Calculated properties

* amorphous InGaZnO4 of low density (4.75 g/cm³), O atom (bonded to 1 In, 1 Ga and 2 Zn; 3.26 Å from the defect) at an O vacancy holding one H (charge -1; as H on metal; the missing O was bonded to 1 In, 2 Ga and 1 Zn; nearest metals Ga at 1.9 Å, Ga at 2.2 Å, In at 2.3 Å, Ga at 2.9 Å and Zn at 3.0 Å): LAK on r2SCAN geometries (remark: such values missed their lab check; a learned potential made the glass; metals trap two of the electrons, and in HSE06 such forms are almost never as stable as charge +1; the sign means little, as η is near 1) electric quadrupole coupling constant C_Q of the O-17 nucleus 1.62 MHz